First-principles data

baddeleyite-type HfO2, Cr_Hf center, charge -1, spin 3/2, about C1 symmetry, nucleus: O with 1 Cr at 1.92 Å and 2 Hf at 2.02 to 2.11 Å, 1.92 Å from the atom with the most spin | r2SCAN on HSE06 geometries | ¹⁷O quadrupolar coupling constant C_Q: -2.06 MHz | Voronoi spin population of the atom: 0.032 electrons
quartz (SiO2) (P3221), F_i-F_O complex, charge -1, spin 1/2, about C1 symmetry, nucleus: O with 2 Si at 1.61 to 1.65 Å, 1.65 Å from the atom with the most spin | r2SCAN on HSE06 geometries (remark: this charge is never the stable one) | ¹⁷O quadrupolar coupling constant C_Q: -5.48 MHz | Voronoi spin population of the atom: 0.027 electrons